formula  case  functional  remark  result
Ge(110) surface with each topmost Ge atom bonded to one H atom  etch step (*Ge)(*GeH)2GeI + HI(g) → (*GeH)2GeI2 + *GeH (HI breaking the Ge-Ge back bond), 1.36 nm² supercell  rev-vdW-DF2//r²SCAN+rVV10  not checked against measurements; other bonds change too  E(product) − E(separated reactants) -0.30 eV
reaction Ti(N(CH3)2)3(Cp)* → Ti(CH3NCH2)(N(CH3)2)2(Cp)* + H* on Si-terminated TiSi(210) (axes b < c < a)  -  rev-vdW-DF2  this method puts whole depositions too far uphill  ΔEr (each adsorbed species calculated separately) 0.04 eV